First-principles data

[DFT-r2SCAN] C14 MgIr2, (0001) surface plane, terminated by half a plane of Ir, with Mg beneath: work function φ = 3.45 eV
[DFT-r2SCAN] Y-Mg-Ga compound YMgGa (space group P-62m, no. 189), (10-10) surface plane, Ga-terminated, with Y beneath: work function φ = 3.86 eV
[DFT-r2SCAN] Fe-Ga-Al compound FeGa4Al (space group I4/mcm, no. 140), (001) surface plane, terminated by 2 Ga, with Fe beneath: work function φ = 4.37 eV
[DFT-r2SCAN] Hf2Pt2InSb (space group I-42d), (112) surface, ending in InSb over 2 Pt: work function φ = 4.53 eV
[DFT-r2SCAN] Sr-Ag-Al compound Sr3Ag2Al7 (space group R-3m, no. 166), (10-11) surface plane, terminated by half a plane of Sr, with Al, Sr and Ag beneath: work function φ = 2.60 eV
[DFT-r2SCAN] SrCa2Zn4 (space group Immm), (011) surface, ending in Ca over Zn: work function φ = 3.04 eV
[r2SCAN+rVV10] ordered InTe0.75Se0.25 (space group P2/c, no. 13), (10-1) surface plane, In4Te3Se-terminated, with In4Te3Se beneath: work function φ = 4.43 eV
[DFT-r2SCAN] Ca-Au-Ga-Al compound Ca2Au3GaAl4 (space group P-4m2, no. 115), (112) surface plane, AuAl-terminated, with Ca2AuGaAl2 beneath: work function φ = 3.98 eV